Simulation summary

Formula, Space group, Theory, Volume [Å3/atom]
Au4Ag2Sn3, C2/m, PET-OMAD-S (machine-learned potential), 19.6